* Br6Pr4Si (space group Pbam, orthorhombic): r2SCAN+rVV10 ΔH_f -1.82 eV atom⁻¹
* Rb2RhF5 (space group P4/mmm): r2SCAN energy above hull (E_hull) 27 meV/atom, energy of cohesion 3.89 eV atom⁻¹, crystallographic density D_x 4.01 g/cm3